Computed values

Q: What does HSE06 on r²SCAN geometries give for a Ga atom (bonded to 4 O; 3.33 Å from the defect) at interstitial H (charge -1; as a hydroxyl; nearest metals Ga at 2.4 Å, Zn at 2.7 Å, In at 2.7 Å, In at 2.9 Å and Ga at 2.9 Å) in amorphous InGaZnO4 of low density (4.75 g/cm³) (remark: such values missed their lab check; a learned potential made the glass; it may ionize in a larger cell; metals trap two of the electrons, and in HSE06 such forms are almost never as stable as charge +1)?
A: The C_Q(⁷¹Ga) is -16.6 MHz.